At the r2SCAN+rVV10 level, rocksalt Al0.75Sc0.25N co-doped with 2.08% Ca on the cation sublattice and 2.08% O on the anion sublattice (stress-free, one quasi-random Al35Sc12CaN47O cell) shows a crystal volume per cation-sublattice site of 18.37 Å^3.
According to r2SCAN+rVV10, rock salt ZnO with Y on 4.17% of the cation sites and compensating vacancies on 2.08% of the cation sites (stress-free, one quasi-random Zn45Y2O48 cell) has a crystal volume per cation-sublattice site of 19.60 Å^3.
At the r2SCAN+rVV10 level, ZnO in the flat-layer P6_3/mmc-type hexagonal structure (planarity imposed), 8.33% of cation sites occupied by Ca (clamped to the wurtzite phase's (0001) plane at +2% biaxial strain, one quasi-random Zn44Ca4O48 cell) shows a crystal volume per cation-sublattice site of 22.64 Å^3, a lattice parameter ratio c/a of 1.408 and a mean in-plane stress (tensile positive) of -10.4 GPa.
At the r2SCAN+rVV10 level, AlN:Zn,Hf (8.33 and 8.33 cat%, respectively), layered hexagonal structure with the layers fixed flat (clamped to the wurtzite phase's (0001) plane at +3% biaxial strain, one quasi-random Al40Zn4Hf4N48 cell) shows a crystal volume per cation-sublattice site of 20.04 Å^3, a lattice parameter ratio c/a of 1.341 and a mean in-plane stress (tensile positive) of -10.9 GPa.
According to r2SCAN+rVV10, Pca2₁ HfO2 with 6.25% In on cation sites, compensated by vacancies on 1.56% of O sites ((001) film at -2% biaxial strain, one quasi-random Hf30In2O63 cell, lowest unconstrained path found for polarization reversal in 32 formula units) has a volume per cation site at the transition state of 32.36 Å^3 and a calculated energy band gap (at the transition state) of 4.3 eV.
At the r2SCAN+rVV10 level, Pca2₁ ZrO2 with 3.12% Zn on cation sites, compensated by vacancies on 1.56% of O sites (clamped to the polar phase's (001) plane at 0% biaxial strain, in its own lowest orientation, one quasi-random Zr31ZnO63 cell) shows a crystal volume per cation-sublattice site of 33.91 Å^3 and a mean in-plane stress (tensile positive) of 0.0 GPa.
According to r2SCAN+rVV10, Pca2₁ Hf0.5Zr0.5O2 with 3.12% Ba on cation sites, compensated by vacancies on 1.56% of O sites ((001) film at -2% biaxial strain, one quasi-random Zr16Hf15BaO63 cell, uniform polarization reversal with oxygen crossing the cation planes, through Pbcm) has a volume per cation site at the transition state of 32.75 Å^3 and a calculated energy band gap (at the transition state) of 4.1 eV.
According to r2SCAN+rVV10, Pca2₁ Hf0.75Zr0.25O2 with 6.25% La on cation sites, compensated by vacancies on 1.56% of O sites (stress-free, one quasi-random Hf23Zr7La2O63 cell, uniform polarization reversal through the tetragonal structure) (remark: the tetragonal structure is distorted) has a volume per cation site at the transition state of 34.04 Å^3 and a calculated energy band gap (at the transition state) of 4.6 eV.
According to r2SCAN+rVV10, wz-GaN:Mg,Hf with 16.7% Mg and 16.7% Hf as percentages of all cation sites ((0001) film at +2% biaxial strain, one quasi-random Ga32Mg8Hf8N48 cell, uniform polarization reversal through the layered hexagonal structure) has a volume per cation site at the transition state of 22.88 Å^3, a ratio of lattice constants c/a at the transition state of 1.413 and a calculated energy band gap (at the transition state) of 1.9 eV.
According to r2SCAN+rVV10, wurtzite GaN with Be on 8.33% of the cation sites and Si on 8.33% of the cation sites (stress-free, one quasi-random Ga40Be4Si4N48 cell, lowest unconstrained path found for polarization reversal in 48 formula units) has a volume per cation site at the transition state of 22.13 Å^3, a ratio of lattice constants c/a at the transition state of 1.651 and a calculated energy band gap (at the transition state) of 2.5 eV.
At the r2SCAN+rVV10 level, Pca2₁ Hf0.5Zr0.5O2 with 12.5% Ga on cation sites, compensated by vacancies on 3.12% of O sites ((001) film at +2% biaxial strain, one quasi-random Hf14Zr14Ga4O62 cell, lowest unconstrained path found for polarization reversal in 32 formula units) (remark: the polar phase is strongly distorted) shows a volume per cation site at the transition state of 34.55 Å^3 and a calculated energy band gap (at the transition state) of 4.3 eV.
At the r2SCAN+rVV10 level, antipolar orthorhombic (Pbca) Hf0.5Zr0.5O2 with Y on 12.5% of the cation sites and Mo on 6.25% of the cation sites (stress-free, one quasi-random Hf13Zr13Y4Mo2O64 cell) shows a crystal volume per cation-sublattice site of 33.81 Å^3.
At the r2SCAN+rVV10 level, polar orthorhombic (Pca21) Hf0.5Zr0.5O2 with Sr on 3.12% of the cation sites and compensating vacancies on 1.56% of the O sites ((001) film at 0% biaxial strain, one quasi-random Zr16Hf15SrO63 cell, uniform polarization reversal with the polar and spacer layers swapping roles) shows a volume per cation site at the transition state of 33.85 Å^3 and a calculated energy band gap (at the transition state) of 4.3 eV.
At the r2SCAN+rVV10 level, wurtzite ZnO:Al with 4.17% cation-site substitution and 2.08% of cation sites vacant for charge compensation (stress-free, one quasi-random Zn45Al2O48 cell, uniform polarization reversal through the layered hexagonal structure) shows a volume per cation site at the transition state of 22.26 Å^3, a ratio of lattice constants c/a at the transition state of 1.316 and a calculated energy band gap (at the transition state) of 1.4 eV.
At the r2SCAN+rVV10 level, wurtzite-type GaN with indium substituted on 8.33% of the cation sites ((0001) film at -2% biaxial strain, one quasi-random Ga44In4N48 cell, uniform polarization reversal through the layered hexagonal structure) shows a volume per cation site at the transition state of 23.91 Å^3, a ratio of lattice constants c/a at the transition state of 1.779 and a calculated energy band gap (at the transition state) of 2.1 eV.
At the r2SCAN+rVV10 level, antipolar o-ZrO2 (Pbca) with 12.5% Ga cation substitution compensated by 3.12% vacancies on the O sublattice (clamped to the polar phase's (001) plane at +2% biaxial strain, in its own lowest orientation, one quasi-random Zr28Ga4O62 cell) shows a crystal volume per cation-sublattice site of 33.93 Å^3 and a mean in-plane stress (tensile positive) of 8.0 GPa.
At the r2SCAN+rVV10 level, wz-ZnO:Li,In with 25% Li and 25% In as percentages of all cation sites (stress-free, one quasi-random Zn24Li12In12O48 cell, uniform polarization reversal through the layered hexagonal structure) shows a volume per cation site at the transition state of 23.56 Å^3, a ratio of lattice constants c/a at the transition state of 1.284 and a calculated energy band gap (at the transition state) of 0.7 eV.
At the r2SCAN+rVV10 level, non-polar orthorhombic HfO2 (space group Pbcn) co-doped with 6.25 cat.% La and 6.25 cat.% Ta (clamped to the polar phase's (001) plane at -2% biaxial strain, in its own lowest orientation, one quasi-random Hf28La2Ta2O64 cell) shows a crystal volume per cation-sublattice site of 36.19 Å^3 and a mean in-plane stress (tensile positive) of -2.0 GPa.
At the r2SCAN+rVV10 level, sphalerite-structure Al0.67Sc0.33N:(Mg,Ti) with 4.17 at.% Mg and 4.17 at.% Ti relative to all cations (stress-free, one quasi-random Al28Sc16Ti2Mg2N48 cell) shows a crystal volume per cation-sublattice site of 23.60 Å^3.
According to r2SCAN+rVV10, polar orthorhombic (Pca21) ZrO2 ((101) film at -2% biaxial strain, lowest unconstrained path found for polarization reversal in 32 formula units) has a volume per cation site at the transition state of 32.93 Å^3 and a calculated energy band gap (at the transition state) of 4.4 eV.
According to r2SCAN+rVV10, Pca2₁ HfO2 with 6.25% Y on cation sites, compensated by vacancies on 1.56% of O sites (clamped to the polar phase's (111) plane at +1% biaxial strain, in its own lowest orientation, one quasi-random Hf30Y2O63 cell) has a crystal volume per cation-sublattice site of 33.88 Å^3 and a mean in-plane stress (tensile positive) of 3.8 GPa.
According to r2SCAN+rVV10, wurtzite AlN co-doped with Si on 4.17% of cation sites and C on 4.17% of anion sites (stress-free, one quasi-random Al46Si2C2N46 cell, lowest unconstrained path found for polarization reversal in 48 formula units) has a volume per cation site at the transition state of 21.13 Å^3, a ratio of lattice constants c/a at the transition state of 1.613 and a calculated energy band gap (at the transition state) of 4.0 eV.
According to r2SCAN+rVV10, polar orthorhombic (Pca21) HfO2 with Sc on 6.25% of the cation sites and H on 3.12% of the anion sites (stress-free, one quasi-random Hf30Sc2O62H2 cell) has a crystal volume per cation-sublattice site of 33.05 Å^3 and an average polar anion displacement relative to the fluorite structure of 0.281 angstrom.
At the r2SCAN+rVV10 level, polar orthorhombic (Pca21) ZrO2 with Y on 6.25% of the cation sites and V on 6.25% of the cation sites (stress-free, one quasi-random Zr28Y2V2O64 cell, uniform polarization reversal with the polar and spacer layers swapping roles) shows a volume per cation site at the transition state of 34.28 Å^3 and a calculated energy band gap (at the transition state) of 2.4 eV.